First-principles data

In3GaAl3N7 in R3m; HSE06 hybrid DFT; length of lattice vector a 3.282 Å; unit-cell parameter c 56.94 Å; density 5.562 g/cm^3; average distance from each atom to its closest neighbor 1.954 Å
BaVMnP₂ in I4̄m2, -1.5% isotropic strain within the (001) plane; DFT (PBEsol) (remark: doubtful); electronic density of states near the Fermi level (within about 0.2 eV) 0.584 states/eV per atom; spin polarisation in the vicinity of the Fermi level -25.04 %; maximum spin magnetic moment on a single atom 1.716 μ_B; strain energy per atom 2.135 meV atom⁻¹; average of the two in-plane principal stresses (tension taken as positive) -1.053 GPa